Relaxed structures from a DFT study of one N2 molecule in amorphous CaMgSi2O6

They can include metastable forms, forms that only their symmetry keeps from distorting, and reference structures, such as a clean host or a free molecule. Many lattices were held, and may come from another functional. Learned potentials proposed many of the starting structures, and made any amorphous part.

A cell of the film with one added N2 (11 Ca, 11 Mg, 2 N, 66 O and 22 Si atoms), relaxed in r2SCAN+rVV10:
112
Lattice="11.088 0.1315 -0.0859 0.1292 11.3182 0.2728 -0.0881 0.2735 10.9862" pbc="T T T"
Ca 3.632 3.971 0.112
O 11.135 6.563 0.147
O 2.727 0.309 0.302
O 8.579 7.152 0.538
Ca 7.071 5.289 0.633
O 5.08 7.94 0.773
O 1.974 9.026 0.873
O 5.486 10.552 0.94
O 9.308 4.775 0.997
Mg 1.877 6.356 1.077
O 9.802 9.337 1.136
O 1.657 4.397 1.245
Si 9.883 6.297 1.194
O 6.738 2.796 1.279
Mg 4.088 0.91 1.512
N 8.384 0.231 1.564
N 9.275 0.9 1.584
O 5.005 5.105 1.667
Si 5.31 9.143 1.86
O 3.028 2.457 2.359
Si 2.378 8.874 2.506
Si 1.773 3.474 2.575
O 3.887 9.472 2.565
O 0.338 2.603 2.732
O 10.267 6.425 2.738
O 2.192 7.297 2.73
O 5.547 0.973 2.832
Si 6.478 2.282 2.851
O 6.445 8.922 2.933
Ca 10.315 9.965 3.094
Si 5.576 4.982 3.164
O 7.175 5.34 3.208
Ca 9.235 4.218 3.286
O 1.432 9.777 3.401
O 7.945 2.299 3.472
O 5.509 3.389 3.605
O 1.74 4.468 3.85
O 10.595 0.528 4.097
Si 0.191 1.866 4.222
O 4.846 5.844 4.347
Ca 3.958 1.667 4.406
Ca 0.794 6.608 4.385
Mg 6.873 9.466 4.705
Mg 8.651 1.045 4.769
O 1.627 1.779 4.95
O 10.146 2.828 4.947
O 10.627 8.587 4.916
O 8.628 10.36 4.863
O 3.57 10.844 5.058
O 3.854 8.132 5.199
Ca 7.336 5.989 5.514
Ca 1.364 10.624 5.48
Mg 2.238 3.917 5.585
Si 4.164 6.565 5.648
O 6.786 1.274 5.72
Si 9.331 9.103 5.704
O 8.015 8.158 5.862
Si 4.085 9.593 5.874
O 3.923 3.156 6.064
O 9.466 5.292 6.13
O 2.726 5.92 6.07
O 5.634 9.768 6.307
O 6.603 4.109 6.574
Si 6.938 2.556 6.717
Mg 10.111 3.492 6.736
O 5.316 6.615 6.799
O 1.098 3.663 7.143
O 10.015 9.712 7.101
O 3.054 9.628 7.184
O 8.438 2.385 7.319
Mg 6.194 11.339 7.46
Si 4.303 3.033 7.597
Si 9.427 5.777 7.713
O 5.653 2.07 7.775
O 7.911 6.291 8.044
O 10.729 6.679 8.014
Ca 6.548 8.16 7.989
O 7.617 10.191 8.042
O 3.069 2.034 8.227
Mg 6.087 5.234 8.295
Ca 2.03 5.814 8.269
Si 1.578 2.776 8.404
Si 9.145 10.146 8.396
O 4.273 4.36 8.494
O 0.563 1.519 8.565
O 9.739 4.404 8.594
Si 2.864 9.108 8.708
O 1.675 8.082 8.844
O 9.655 11.539 8.969
Mg 8.504 3.031 9.146
O 4.269 8.442 9.202
O 5.386 11.027 9.31
Mg 11.03 7.854 9.445
Mg 3.725 0.791 9.618
Si 10.576 1.058 9.569
O 1.705 3.783 9.643
O 9.438 8.983 9.56
O 2.535 10.473 9.562
O 6.821 3.741 9.84
O 5.787 6.521 9.875
O 9.854 2.262 10.3
O 7.011 1.122 10.376
Si 4.533 7.357 10.45
O 3.167 6.502 10.634
Si 6.351 10.986 10.597
Ca 10.894 4.224 10.735
O 7.326 9.704 10.724
O 4.672 2.21 10.774
Si 6.259 2.537 10.775
O 0.34 11.188 10.898
Si 8.73 8.994 11.103
Si 1.856 10.701 11.067

A cell of the film with one added N2 (11 Ca, 11 Mg, 2 N, 66 O and 22 Si atoms), relaxed in r2SCAN+rVV10:
112
Lattice="11.088 0.1315 -0.0859 0.1292 11.3182 0.2728 -0.0881 0.2735 10.9862" pbc="T T T"
Ca 3.675 3.993 0.157
O 11.14 6.737 0.186
O 2.728 0.232 0.342
Ca 7.093 5.291 0.613
O 8.61 7.304 0.656
O 2.117 8.881 0.735
O 5.107 7.864 0.847
O 5.471 10.482 0.915
O 9.343 4.877 0.954
Mg 1.89 6.392 1.002
O 9.12 9.916 1.13
O 6.711 2.793 1.217
O 1.655 4.456 1.236
Si 9.908 6.39 1.211
Mg 4.081 0.929 1.484
O 5.06 5.086 1.694
Si 5.323 9.112 1.888
O 3.047 2.52 2.31
Si 2.405 8.8 2.395
O 0.32 2.653 2.608
Si 1.777 3.52 2.553
O 3.887 9.42 2.58
O 2.214 7.246 2.71
O 5.543 0.945 2.771
Si 6.52 2.218 2.769
O 10.265 6.502 2.764
O 6.456 8.933 2.97
Ca 10.18 10.034 2.969
O 1.34 9.757 3.076
Ca 9.243 4.181 3.192
Si 5.639 4.943 3.186
O 7.235 5.32 3.222
O 8.029 2.163 3.273
O 5.612 3.338 3.598
O 10.613 0.532 3.897
O 1.698 4.465 3.866
Si 0.184 1.869 4.078
Ca 4.01 1.667 4.38
O 4.902 5.79 4.378
Ca 0.827 6.608 4.38
Mg 8.661 1.065 4.71
Mg 6.943 9.452 4.732
O 1.64 1.797 4.765
O 10.136 2.804 4.846
O 10.747 8.728 4.938
O 8.679 10.394 4.927
O 3.636 10.803 5.027
Ca 1.423 10.503 5.11
O 3.876 8.099 5.2
Ca 7.406 5.996 5.531
O 6.74 1.316 5.626
Mg 2.152 3.82 5.6
Si 4.201 6.531 5.664
Si 9.417 9.144 5.748
O 8.125 8.155 5.859
Si 4.141 9.559 5.877
O 3.864 3.11 6.072
O 2.758 5.881 6.079
O 9.503 5.232 6.186
O 5.696 9.741 6.305
O 6.625 4.116 6.542
Si 6.911 2.556 6.672
Mg 10.077 3.391 6.692
O 5.358 6.634 6.814
N 0.04 0.918 6.895
O 1.013 3.458 7.179
O 3.154 9.601 7.197
O 10.012 9.666 7.215
O 8.403 2.308 7.28
N 0.884 11.403 7.342
Mg 6.166 11.367 7.424
Si 4.278 3.034 7.601
O 5.63 2.063 7.726
Si 9.457 5.674 7.78
Ca 6.621 8.189 8.048
O 7.956 6.255 8.091
O 10.753 6.569 8.123
O 7.663 10.358 8.066
O 3.033 2.101 8.313
Mg 6.126 5.221 8.288
Ca 2.133 5.909 8.309
O 4.314 4.377 8.466
Si 9.175 10.248 8.475
Si 1.569 2.871 8.573
O 9.722 4.264 8.628
Si 2.868 9.138 8.714
O 1.663 8.12 8.826
O 9.79 11.609 9.073
Mg 8.505 2.85 9.159
O 0.665 1.717 9.266
O 4.26 8.49 9.279
O 5.283 11.055 9.251
Mg 10.993 7.904 9.413
O 2.448 10.513 9.532
Mg 3.651 0.793 9.623
O 1.755 4.057 9.625
O 9.429 9.092 9.667
O 6.828 3.654 9.78
Si 10.535 1.043 9.944
O 5.816 6.537 9.871
O 6.975 1.02 10.376
Si 4.564 7.366 10.473
O 7.075 9.499 10.469
Si 6.259 10.915 10.522
O 9.661 2.179 10.617
O 3.211 6.49 10.617
Si 6.253 2.471 10.733
O 4.653 2.18 10.751
Ca 10.881 4.152 10.757
Si 8.531 9.124 11.112
Si 1.859 10.634 11.087
O 0.302 11.053 11.147

A cell of the film with one added N2 (11 Ca, 11 Mg, 2 N, 66 O and 22 Si atoms), relaxed in r2SCAN+rVV10:
112
Lattice="11.088 0.1315 -0.0859 0.1292 11.3182 0.2728 -0.0881 0.2735 10.9862" pbc="T T T"
Ca 3.679 3.904 0.105
O 2.687 0.35 0.303
Ca 7.101 5.267 0.535
O 0.125 6.666 0.486
O 8.637 7.29 0.611
O 9.341 4.849 0.692
O 5.017 7.836 0.826
O 1.966 9.021 0.873
O 5.402 10.449 0.86
O 1.64 4.358 1.148
O 9.283 9.849 1.129
Mg 1.954 6.32 1.17
Si 9.874 6.318 1.185
O 6.878 2.704 1.252
Mg 4.106 0.893 1.467
O 5.056 4.998 1.641
Si 5.226 9.089 1.858
O 3.114 2.469 2.284
Si 1.811 3.43 2.473
Si 2.259 8.921 2.533
O 0.415 2.486 2.614
O 3.812 9.428 2.582
O 5.582 0.864 2.742
Si 6.58 2.117 2.793
Ca 9.221 3.922 2.821
O 10.054 6.153 2.757
O 2.011 7.36 2.826
O 6.381 8.914 2.913
Ca 10.156 10.325 3.027
Si 5.686 4.871 3.116
O 7.282 5.218 3.078
O 1.323 9.957 3.303
O 8.065 2.008 3.373
O 5.667 3.273 3.567
O 1.797 4.428 3.753
Si 0.229 2.005 4.201
O 10.53 0.719 4.295
O 5.015 5.781 4.309
Ca 0.496 6.409 4.292
Ca 4.089 1.616 4.379
O 10.318 8.557 4.562
O 10.319 3.249 4.723
Mg 6.779 9.519 4.662
O 1.689 1.83 4.886
O 8.525 10.43 4.895
Mg 8.594 1.035 4.962
O 3.618 10.784 5.039
O 3.961 8.064 5.252
Ca 7.559 5.995 5.354
Ca 1.437 10.809 5.396
O 6.519 1.303 5.542
Mg 2.35 3.902 5.509
Si 4.338 6.487 5.636
Si 9.211 9.086 5.579
O 7.887 8.175 5.803
Si 4.116 9.548 5.901
O 4.039 3.113 6.029
O 2.968 5.762 6.1
N 1.216 8.393 6.079
O 9.738 5.622 6.249
O 5.654 9.778 6.332
Si 6.911 2.555 6.513
O 6.79 4.141 6.478
Mg 10.189 3.658 6.554
N 1.113 7.417 6.605
O 5.502 6.575 6.767
O 8.478 2.182 6.884
O 9.966 9.51 7.024
O 1.158 3.6 7.069
O 3.133 9.644 7.238
Mg 6.177 11.364 7.424
Si 4.396 3.027 7.573
O 5.79 2.118 7.743
Si 9.487 5.752 7.874
Ca 6.617 8.189 7.965
O 7.679 10.302 8.004
O 3.173 2.029 8.184
Mg 6.201 5.239 8.233
O 8.001 6.327 8.17
Si 1.671 2.757 8.346
Ca 2.205 5.8 8.322
Si 9.21 10.145 8.325
O 9.608 4.179 8.379
O 4.387 4.355 8.46
O 0.745 1.47 8.636
O 10.775 6.356 8.661
O 9.842 11.558 8.746
Si 2.92 9.124 8.756
Mg 8.498 2.711 8.899
O 1.706 8.123 8.925
O 4.306 8.412 9.231
O 5.348 11.062 9.235
Si 10.657 1.023 9.532
Mg 3.717 0.801 9.623
O 1.809 3.797 9.555
O 9.489 9.093 9.609
O 2.591 10.484 9.6
Mg 0.017 7.796 9.737
O 6.953 3.586 9.78
O 5.789 6.464 9.867
O 9.874 2.214 10.217
O 7.059 0.956 10.404
Ca 10.876 4.346 10.391
Si 4.545 7.299 10.457
O 7.135 9.5 10.5
Si 6.291 10.888 10.527
O 3.176 6.442 10.628
O 4.766 2.157 10.764
Si 6.374 2.429 10.754
O 0.323 11.097 10.872
Si 8.611 9.12 11.09
Si 1.863 10.701 11.08

A cell of the film with one added N2 (11 Ca, 11 Mg, 2 N, 66 O and 22 Si atoms), relaxed in r2SCAN+rVV10:
112
Lattice="11.088 0.1315 -0.0859 0.1292 11.3182 0.2728 -0.0881 0.2735 10.9862" pbc="T T T"
Ca 3.712 3.978 0.126
O 2.611 0.395 0.223
Si 8.69 8.832 0.153
O 9.135 4.695 0.537
O 8.622 7.236 0.564
O 1.715 9.113 0.551
Ca 6.932 5.433 0.759
O 5.019 7.783 0.848
O 5.239 10.404 0.928
Si 9.799 6.138 0.992
Mg 1.748 6.328 1.066
O 1.699 4.339 1.339
O 9.302 9.728 1.251
O 6.845 2.615 1.395
Mg 3.969 0.887 1.529
O 5.133 4.766 1.935
Si 4.993 9.046 1.905
Si 1.834 9.048 2.226
N 3.447 6.351 2.423
O 3.461 9.234 2.418
O 3.011 2.408 2.517
O 10.116 5.927 2.542
O 1.262 7.587 2.529
Si 1.759 3.434 2.694
Ca 9.975 11.063 2.732
O 5.468 0.77 2.843
Si 6.6 1.903 2.873
O 0.313 2.53 2.869
O 1.063 10.237 2.944
Ca 9.183 3.813 2.955
O 6.074 8.904 3.039
O 8.144 1.605 3.261
O 7.377 5.139 3.275
Si 5.825 4.659 3.391
N 3.29 6.451 3.518
O 5.894 3.067 3.829
O 1.661 4.488 3.92
Ca 0.317 6.458 4.303
O 10.689 0.585 4.438
Ca 3.904 1.515 4.486
Si 0.23 1.945 4.478
O 5.208 5.579 4.623
Mg 6.873 9.466 4.669
O 8.656 10.362 4.764
O 10.703 8.6 4.918
O 3.392 10.649 4.872
Mg 8.779 0.981 5.002
O 1.69 2.011 5.105
O 10.067 2.898 5.057
Ca 1.204 10.18 5.237
O 4.192 8.056 5.257
Mg 2.372 4 5.622
Ca 7.5 5.946 5.593
Si 9.363 9.126 5.62
Si 4.4 6.495 5.78
O 8.057 8.161 5.799
Si 4.137 9.591 5.795
O 7.192 1.361 6.05
O 4.038 3.117 6.048
O 2.969 5.886 6.215
O 5.64 10.056 6.185
O 9.618 5.417 6.254
O 6.651 4.142 6.703
Mg 10.19 3.598 6.898
Si 7.114 2.654 7.035
O 5.512 6.628 6.952
O 3.147 9.576 7.127
O 9.975 9.774 7.055
O 1.205 3.851 7.176
Mg 6.266 11.397 7.527
Si 4.359 3.038 7.597
O 8.526 2.76 7.799
Si 9.579 5.949 7.817
O 5.699 2.081 7.871
O 10.729 7.035 7.994
O 7.603 10.139 8.068
O 3.062 2.057 8.188
O 8.019 6.26 8.242
Ca 6.621 8.14 8.169
Ca 1.989 5.904 8.28
Si 1.621 2.879 8.392
Mg 6.087 5.238 8.357
Si 9.141 10.209 8.374
O 9.437 0.369 8.52
O 0.395 1.807 8.507
O 4.305 4.345 8.517
O 10.096 4.658 8.726
Si 2.902 9.197 8.672
O 1.723 8.174 8.852
O 4.27 8.522 9.28
O 5.337 11.055 9.316
O 2.508 10.623 9.407
Si 10.39 1.254 9.456
Mg 8.607 3.707 9.536
Mg 11.095 8.044 9.533
Mg 3.729 0.875 9.612
O 1.836 3.791 9.691
O 9.476 9.178 9.672
O 5.706 6.491 9.925
O 6.735 3.722 10.009
O 9.748 2.351 10.411
Si 4.445 7.357 10.446
O 6.949 0.934 10.6
O 3.089 6.484 10.61
O 7.104 9.513 10.635
Si 6.206 10.873 10.655
O 0.22 11.344 10.705
O 4.681 2.176 10.886
Si 6.296 2.428 10.885
Ca 0.009 4.021 10.865
Si 1.73 10.85 10.862
O 11.011 6.737 11.03

A cell of the film with one added N2 (11 Ca, 11 Mg, 2 N, 66 O and 22 Si atoms), relaxed in r2SCAN+rVV10:
112
Lattice="10.9165 -0.1221 -0.0619 -0.1246 11.3665 -0.1936 -0.0607 -0.1931 11.0046" pbc="T T T"
O 2.241 9.865 -0.05
Mg 10.205 2.61 0.024
N 8.097 3.603 0.045
N 7.041 3.952 0.062
Mg 2.47 7.925 0.209
O 8.206 8.463 0.221
O 9.169 5.92 0.309
Ca 9.722 10.283 0.447
O 8.997 1.171 0.846
O 3.708 0.669 0.913
Si 7.42 0.897 1.013
Ca 2.409 2.699 0.964
Si 8.51 7.13 1.098
Ca 5.985 8.663 1.122
O 4.466 3.615 1.183
Si 2.526 10.875 1.166
O 4.074 7.074 1.44
Ca 0.283 5.821 1.548
O 7.015 10.906 1.64
O 6.508 1.973 1.84
O 10.695 3.455 1.81
O 1.225 0.207 1.893
O 7.165 6.859 1.93
O 1.635 7.613 1.939
O 9.752 7.403 2.194
Si 5.468 3.159 2.304
O 3.162 10.142 2.462
Si 2.948 6.916 2.615
O 9.778 9.986 2.796
Ca 5.136 0.014 2.927
O 6.383 4.369 2.909
O 2.526 5.436 3.061
O 2.019 2.309 3.214
Si 10.236 3.002 3.293
O 5.846 8.939 3.333
Si 1.159 0.961 3.396
Si 9.93 8.508 3.372
O 10.49 1.367 3.508
O 8.617 3.142 3.531
O 4.749 2.411 3.596
Mg 7.021 7.089 3.834
O 3.359 7.916 3.903
Mg 1.92 9.446 3.928
Ca 8.511 0.231 3.959
Si 7.447 4.117 4.129
Mg 2.075 3.98 4.204
O 0.304 8.302 4.339
O 8.615 8.213 4.358
Si 4.733 8.637 4.438
O 1.582 0.001 4.599
O 0.077 3.887 4.565
O 6.338 0.727 4.767
O 7.935 5.507 4.759
Si 5.488 2.092 5.056
O 6.582 3.285 5.232
O 5.462 7.354 5.228
O 4.552 9.934 5.369
O 8.091 10.338 5.817
Si 8.632 8.814 5.894
O 1.966 9.177 5.925
O 0.961 6.521 6.037
O 2.474 4.223 6.094
Mg 6.172 10.841 6.083
O 4.385 1.875 6.186
O 8.948 1.892 6.249
Si 0.739 8.201 6.194
Mg 10.623 3.238 6.364
O 10.175 8.911 6.415
Ca 2.789 11.124 6.447
Mg 8.248 5.891 6.74
Si 5.056 6.823 6.719
Si 2.121 5.649 6.787
O 3.493 6.508 6.821
O 7.781 7.794 6.754
O 6.014 5.512 6.865
Ca 9.977 0.004 7.391
Si 8.274 2.697 7.477
Mg 3.498 3.079 7.473
O 9.073 4.148 7.472
O 0.566 2.201 7.66
O 6.734 3.121 7.804
O 5.367 7.956 7.835
O 0.968 8.04 7.95
O 6.309 0.165 8.068
Si 6.063 4.55 8.229
O 1.622 5.103 8.247
O 1.109 -0.142 8.345
O 9.501 6.745 8.503
O 3.472 9.801 8.453
O 2.975 1.636 8.714
O 4.573 4.244 8.707
Si 1.353 1.411 8.839
O 8.542 1.655 8.765
Ca 7.565 8.328 9.023
Si 4.401 8.597 9.043
O 8.424 10.495 9.001
Si 7.521 0.355 9.104
Si -0.116 7.634 9.119
Mg 1.554 9.663 9.072
O 7.03 5.441 9.164
Mg 8.998 5.123 9.476
O 3.634 7.371 9.749
Ca 4.546 0.206 9.785
Si 1.085 5.022 9.772
O 10.658 8.887 9.849
O 10.633 4.073 9.896
O 5.516 9.274 10.018
O 0.755 6.632 10.168
O 0.828 1.644 10.357
O 6.717 0.723 10.501
Ca 4.356 5.246 10.825
O 2.149 4.615 10.898

A cell of the film with one added N2 (11 Ca, 11 Mg, 2 N, 66 O and 22 Si atoms), relaxed in r2SCAN+rVV10:
112
Lattice="10.9165 -0.1221 -0.0619 -0.1246 11.3665 -0.1936 -0.0607 -0.1931 11.0046" pbc="T T T"
Mg 10.165 2.731 0.012
Mg 2.518 7.923 0.175
O 8.17 8.346 0.209
Ca 9.599 10.225 0.384
O 8.928 5.73 0.556
O 9.065 1.097 0.69
Ca 2.694 2.828 0.718
Si 7.464 1.061 0.793
O 3.687 0.654 0.871
Si 2.494 10.833 1.036
O 4.717 3.849 1.163
Si 8.391 7.069 1.189
Ca 5.956 8.761 1.152
O 4.095 7.158 1.385
Ca 0.208 5.786 1.475
O 6.891 11.113 1.463
O 6.8 2.291 1.624
O 1.184 0.107 1.752
O 10.466 3.537 1.869
O 1.629 7.562 1.896
O 7.049 6.974 2.056
O 9.717 7.364 2.175
Si 5.712 3.319 2.26
O 3.145 10.045 2.283
Si 2.972 6.915 2.557
O 9.586 9.926 2.718
Ca 5.013 0.066 2.84
O 2.042 2.361 2.913
O 2.634 5.423 3.024
O 6.605 4.425 3.105
Si 1.23 0.987 3.169
O 10.548 1.293 3.317
Si 10.236 2.921 3.325
Si 9.826 8.48 3.337
O 5.744 9.269 3.286
O 4.929 2.463 3.472
Ca 8.363 0.159 3.68
O 8.653 2.832 3.835
Mg 1.928 9.471 3.825
Mg 7.096 6.669 3.923
O 3.372 7.921 3.855
Mg 2.123 3.943 4.096
O 8.535 8.074 4.322
O 0.244 8.387 4.267
O 1.799 0.095 4.374
Si 7.569 3.939 4.357
Si 4.745 8.666 4.364
O 0.156 3.753 4.575
O 6.256 0.682 4.747
O 8.163 5.308 4.934
Si 5.445 2.075 5.029
O 5.551 7.356 5.095
O 6.577 3.184 5.379
O 4.463 9.825 5.434
N 10.491 0.28 5.762
O 0.973 6.573 5.888
Si 8.502 8.648 5.861
O 1.816 9.31 5.855
O 7.963 10.16 5.854
N 10.353 1.353 6.034
O 2.37 4.297 6.035
Mg 6.099 10.73 6
O 4.234 1.929 6.063
Si 0.676 8.222 6.064
O 10.055 8.721 6.382
Ca 2.826 11.163 6.371
Mg 0.169 3.636 6.568
O 3.534 6.576 6.645
Si 5.122 6.825 6.604
Si 2.149 5.761 6.69
O 6.006 5.479 6.826
O 7.772 7.573 6.765
Mg 8.442 5.719 6.868
O 9.219 3.818 7.312
Mg 3.316 3.048 7.502
O 1.225 2.503 7.694
O 5.376 7.947 7.747
O 0.937 8.04 7.836
Ca 9.842 10.569 7.797
O 6.052 -0.037 7.995
O 6.759 3.178 7.977
O 8.441 1.173 8.078
Si 5.983 4.578 8.241
O 1.548 5.309 8.158
Si 8.32 2.82 8.273
O 3.47 9.763 8.335
O 1.158 -0.024 8.365
O 4.461 4.296 8.617
O 9.517 6.569 8.563
Si 7.341 0.189 8.901
Si 1.522 1.485 8.927
Si 10.768 7.524 8.948
Si 4.369 8.554 8.94
Mg 1.619 9.642 8.924
O 3.157 1.607 8.998
Ca 7.411 8.055 9.047
O 8.102 10.276 9.103
O 6.869 5.517 9.244
O 10.479 9.014 9.51
O 3.575 7.336 9.615
Ca 4.561 0.071 9.812
O 8.625 3.08 9.81
Mg 8.93 5.018 9.78
Si 1.23 5.248 9.759
O 5.44 9.178 9.996
O 0.805 6.861 10.144
O -0.092 4.471 10.184
O 6.731 0.866 10.285
O 0.836 1.788 10.352
Ca 4.556 5.416 10.736
O 2.38 4.838 10.787
O 2.142 9.653 10.803

A cell of the film with one added N2 (11 Ca, 11 Mg, 2 N, 66 O and 22 Si atoms), relaxed in r2SCAN+rVV10:
112
Lattice="10.9165 -0.1221 -0.0619 -0.1246 11.3665 -0.1936 -0.0607 -0.1931 11.0046" pbc="T T T"
O 2.164 4.789 -0.063
Mg 10.448 2.554 0.037
O 2.208 9.906 -0.046
Mg 2.327 7.953 0.225
O 8.118 8.442 0.282
O 9.025 5.833 0.45
O 9.226 1.111 0.575
Ca 9.769 10.214 0.594
O 3.798 0.654 0.927
Si 7.644 1.026 0.867
Ca 2.593 2.749 1.062
O 4.639 3.75 1.056
O 6.962 2.446 1.19
Si 8.412 7.109 1.174
Ca 5.784 8.488 1.164
Si 2.581 10.888 1.172
O 3.916 7.028 1.447
Ca 0.198 5.833 1.629
O 10.771 3.424 1.829
O 1.321 0.275 1.925
O 7.313 -0.065 2.006
Si 5.813 3.245 1.983
O 7.077 6.899 2.029
O 1.528 7.795 1.994
O 9.681 7.422 2.234
O 3.196 10.099 2.448
Si 2.789 6.98 2.623
O 6.674 4.399 2.738
Ca 5.218 -0.088 2.937
O 9.819 9.986 2.897
O 2.191 5.533 3.007
O 5.177 2.289 3.2
O 2.145 2.345 3.308
Si 10.304 2.977 3.306
Si 1.273 0.992 3.439
Si 9.895 8.491 3.44
O 5.782 8.918 3.358
O 10.599 1.361 3.532
O 8.689 3.044 3.549
Mg 6.973 7.086 3.927
Mg 1.871 9.429 3.927
Ca 8.57 0.32 4.033
N 4.994 5.549 3.974
O 3.329 7.871 3.951
Si 7.572 4.122 4.061
Mg 2.032 4.055 4.248
N 4.221 4.794 4.239
O 0.267 8.246 4.401
O 8.573 8.211 4.414
Si 4.678 8.654 4.489
O 1.655 -0.012 4.619
O 0.069 3.911 4.582
O 6.395 0.725 4.769
Si 5.568 2.12 4.83
O 8.008 5.502 4.757
O 6.599 3.344 5.103
O 4.496 10.004 5.336
O 5.458 7.505 5.415
O 4.322 2.014 5.811
O 8.059 10.346 5.819
Si 8.601 8.832 5.948
O 1.934 9.149 5.966
O 0.95 6.519 6.094
Mg 6.152 10.85 6.052
O 8.981 1.91 6.194
O 2.3 4.204 6.179
Si 0.693 8.19 6.23
Mg 10.668 3.28 6.403
O 10.152 8.936 6.439
Ca 2.781 11.103 6.457
Mg 8.266 5.878 6.749
Si 5.067 6.826 6.848
O 7.787 7.788 6.818
Si 2.079 5.645 6.883
O 3.513 6.423 6.874
O 6.095 5.558 7.007
Mg 3.506 3.004 7.28
Ca 9.997 0.025 7.352
Si 8.249 2.673 7.418
O 9.024 4.133 7.493
O 0.562 2.199 7.692
O 6.676 3.046 7.653
O 6.223 0.138 8.038
O 5.353 7.912 8.005
O 0.862 8.007 8.012
Si 6.011 4.409 8.255
O 1.54 5.157 8.337
O 1.067 -0.152 8.39
O 3.046 1.502 8.461
O 3.427 9.779 8.471
O 4.468 4.155 8.569
O 9.385 6.684 8.646
O 8.481 1.61 8.683
O 8.415 10.414 8.747
Si 1.436 1.397 8.798
Si 7.514 0.274 8.995
Si 10.707 7.471 9.135
Ca 7.542 8.36 9.078
Si 4.326 8.6 9.129
Mg 1.491 9.644 9.088
O 6.848 5.079 9.446
Mg 8.837 5.023 9.635
Ca 4.575 0.18 9.781
O 3.514 7.378 9.788
Si 1.007 4.999 9.85
O 10.603 8.851 9.931
O 10.553 4.045 9.96
O 5.409 9.269 10.136
O 0.659 6.605 10.27
O 1.121 1.731 10.351
O 6.818 0.46 10.462
Ca 4.28 5.279 10.668

A cell of the film with one added N2 (11 Ca, 11 Mg, 2 N, 66 O and 22 Si atoms), relaxed in r2SCAN+rVV10:
112
Lattice="10.9165 -0.1221 -0.0619 -0.1246 11.3665 -0.1936 -0.0607 -0.1931 11.0046" pbc="T T T"
O 1.847 9.862 0.101
Mg 10.475 2.503 0.227
O 8.134 8.586 0.247
O 8.962 5.966 0.348
Mg 2.406 7.928 0.415
Ca 9.905 10.255 0.506
O 3.674 0.59 0.703
O 9.158 1.068 0.723
Si 7.564 1.002 0.947
O 4.86 3.782 0.875
Si 8.418 7.243 1.111
Si 2.395 10.985 1.153
Ca 5.992 8.841 1.264
Ca -0.001 5.794 1.513
O 4.149 7.158 1.526
O 6.951 2.345 1.605
O 6.946 11.134 1.679
N 2.362 3.154 1.762
N 1.876 4.16 1.804
O 1.208 0.409 2.009
O 10.361 3.512 1.957
O 7.113 7.029 2
Si 5.756 3.335 2.094
O 1.693 7.194 2.081
O 9.74 7.532 2.119
O 3.076 10.224 2.425
Ca 5.031 0.126 2.837
Si 3.132 6.837 2.779
O 9.699 10.049 2.831
O 6.508 4.542 2.887
O 4.931 2.459 3.261
Si 9.877 8.565 3.378
Si 10.144 3.075 3.487
O 3.189 5.446 3.548
O 5.877 8.965 3.517
Si 1.123 0.976 3.604
O 10.472 1.452 3.64
O 2.132 2.173 3.845
O 8.552 3.146 3.855
Mg 6.942 7.115 3.904
O 3.379 8.058 3.931
Mg 1.905 9.436 3.947
Ca 8.468 0.351 4.013
Si 7.385 4.212 4.225
Mg 2.144 4.021 4.317
O 0.273 8.339 4.309
O 8.599 8.171 4.365
O 1.218 11.197 4.51
O 0.092 4.02 4.637
Si 4.735 8.68 4.599
O 6.279 0.801 4.662
Si 5.412 2.168 4.851
O 7.864 5.585 4.883
O 6.34 3.443 5.198
O 5.363 7.33 5.385
O 4.556 9.973 5.53
O 8.04 10.316 5.758
O 4.254 1.88 5.908
O 0.996 6.546 5.918
Si 8.578 8.804 5.886
O 1.961 9.126 5.972
Mg 6.189 10.984 6.034
O 8.744 1.683 6.207
O 2.324 4.21 6.245
Si 0.689 8.197 6.155
O 10.133 8.894 6.394
Ca 2.722 11.105 6.42
Mg 0.044 3.714 6.635
Si 2.03 5.695 6.838
Mg 8.253 5.896 6.828
O 7.75 7.811 6.801
Si 5.023 6.763 6.875
O 6.023 5.5 7.122
O 3.46 6.403 7.063
Ca 9.991 -0.013 7.204
Mg 3.499 2.975 7.292
Si 8.298 2.64 7.396
O 9.097 4.084 7.413
O 0.538 2.135 7.599
O 6.733 3.028 7.668
O 0.858 7.925 7.931
O 5.325 7.886 8.002
O 6.334 0.218 8.051
O 1.099 5.149 8.106
O 0.917 11.144 8.151
Si 6.015 4.315 8.325
O 2.98 1.513 8.546
O 3.374 9.737 8.544
O 9.371 6.574 8.553
O 4.504 3.939 8.706
Si 1.329 1.326 8.751
O 8.584 1.752 8.783
O 8.471 10.557 8.832
Si 7.596 0.435 9.044
Si 10.674 7.406 9.033
Ca 7.618 8.492 9.045
Si 4.325 8.564 9.144
Mg 1.433 9.57 9.103
O 6.85 5.002 9.51
Mg 8.854 4.949 9.635
Ca 4.706 0.005 9.697
Si 1.033 5.048 9.745
O 10.441 8.808 9.741
O 3.506 7.411 9.885
O 5.445 9.277 10.094
O 10.647 4.079 10.16
O 0.671 6.626 10.211
O 1.026 1.695 10.291
O 2.414 4.669 10.414
O 6.796 0.708 10.464
Ca 3.238 2.58 10.621
Ca 4.602 5.524 10.77
